Calculated properties

1. Ge2H8NO2P in P21/c: r2SCAN+D3(BJ)-ATM low-frequency dielectric constant 4.9
2. Ba1 Cl1 Sb1 Sr1 in R3m: DFT (PBEsol) (remark: doubtful) low-frequency dielectric constant 18.3
3. C2 Si1 Ti1 in P6₃mc, +1.2% shear strain between [0001] and [11-20]: DFT (PBEsol) (remark: doubtful) low-frequency dielectric constant 24.4
4. ordered TaPtAl₀.₅In₀.₅ in P-4m2: DFT (PBEsol) (remark: doubtful) low-frequency dielectric constant 28.6
5. Li3 S3 Ta1 Te1 in R3m: DFT (PBEsol) low-frequency dielectric constant 4.4
6. 36H-SiC: DFT (PBEsol) low-frequency dielectric constant 10.6 [experimental value: SiC (phase not stated): static permittivity 10.03]
7. Hf1 O1 S1 in P2₁3, +1.5% uniaxial strain along [001]: DFT (r2SCAN) low-frequency dielectric constant 15.5
8. half-Heusler TiNiPb in F-43m: DFT (PBEsol) (remark: doubtful) low-frequency dielectric constant 32.5
9. As3 Be4 K1 in P4/mmm: DFT (PBEsol) (remark: doubtful) low-frequency dielectric constant 16.5
10. scheelite-type RbReO₄, +3% biaxial strain in the (100) plane: DFT (PBEsol) low-frequency dielectric constant 5.7
11. ordered Cs₁.₅Rb₀.₅S in P-4m2: DFT (PBEsol) low-frequency dielectric constant 7.1
12. Cs3NaAu2Sb2 in Pm: DFT (PBEsol) (remark: doubtful) low-frequency dielectric constant 15.3
13. As1 Ca1 In1 S1 in R3m: DFT (PBEsol) (remark: doubtful) low-frequency dielectric constant 13.4
14. Cs1 Ge1 I1 O6 in P312: DFT (PBEsol) low-frequency dielectric constant 7.6
15. F6 K1 Sb1 in Fm-3m: DFT (PBEsol) low-frequency dielectric constant 3.2
16. Al3 Ge2 O14 Sr3 Ta1 in P321: DFT (PBEsol) low-frequency dielectric constant 12.7
17. Li3GaN2 in Ia-3, -3% biaxial strain in the (110) plane, other dimensions held: DFT (r2SCAN) low-frequency dielectric constant 9.8
18. La2 O6 Sn1 Sr1 in R-3: SG4 low-frequency dielectric constant 18.7
19. Al4 As5 In2 P1 in P3m1: DFT (PBEsol) (remark: doubtful) low-frequency dielectric constant 12.8
20. Al2 Li1 Nb1 O6 in R3: DFT (PBEsol) low-frequency dielectric constant 15.0
21. Mg3Al2Se6 in R3: DFT (PBEsol) low-frequency dielectric constant 8.0
22. C₆H₆In₂F₂O₄ in P-1: r2SCAN+D4 low-frequency dielectric constant 5.3
23. ordered Sc₀.₅In₀.₂₅Al₀.₂₅N in Cm: DFT (PBEsol) low-frequency dielectric constant 41.1
24. Rb2 S4 Sb1 Sc1 in P2/m: DFT (PBEsol) low-frequency dielectric constant 24.6